Calculated properties

We ran HSE06 (partly with r²SCAN force constants) + T-matrix and Boltzmann transport on Li replacing C (Li_C) in zinc-blende SiC (defect charge +3, off-center Li resembling an interstitial next to a vacancy, scattering by free carriers excluded, 1e20 defects per cm³) (remark: the same calculation in r2SCAN missed its lab check on dopants that give free carriers; may not be converged in the phonon mesh; from a small supercell, whose images affect the defect strongly) and found that its κL (300 K, defect mass perturbation only) is 533 W/m·K.